DFT results

Task: estimate the r2SCAN + Landauer transport result for the C atom occupying a grain-boundary interstice in hcp Ru, asymmetric 70° boundary, (10 -6 -4 1)/(8 -6 -2 -9) (site 2 of 94, sorted from most to least stable with an ML potential, 0.99 solute atoms nm⁻²) (remark: this method missed its lab check on pure metals' clean boundaries).
Answer: specific resistance added to the clean boundary's -0.037 fΩ m², specific resistance 0.722 fΩ m², mean electron reflection probability (incident from the (10 -6 -4 1) grain) 50.3 %, mean electron reflection probability (incident from the (8 -6 -2 -9) grain) 56.3 % and Landauer conductance per area 0.7374 ×10¹⁵ S/m²

Task: estimate the r2SCAN + Landauer transport result for P at the Σ3 (112)[1-10] symmetric tilt grain boundary (coherent twin) in bcc Mo (substituting for Mo, 2.74 solute atoms per nm²) (remark: this method missed its lab check on pure metals' clean boundaries; may not be converged).
Answer: specific resistance added to the clean boundary's 0.276 fΩ m², specific resistance 0.937 fΩ m², mean electron reflection probability 52.9 % and Landauer conductance per area 0.5649 ×10¹⁵ S/m²